First-principles data

[RPBE at r2SCAN's lattice] zinc blende GaAs in F-43m, O_i defect, -2 charge state, Td symmetry: ⟨d(O–Ga)⟩ (defect O, 4 neighbors, 64-site cell, 1 k-point) = 2.094 Å